Computed values

GFN1-xTB (tight binding) gives VSi5C6 (P-4m2, tetragonal) (pressure: 5 GPa) a mean atomic volume of 10.9 Å3/atom. GGA-PBEsol predicts that TiMoCo (Ima2, orthorhombic) (under biaxial strain of -1.2% in the (100) plane) has a mean atomic volume of 13.5 Å3/atom.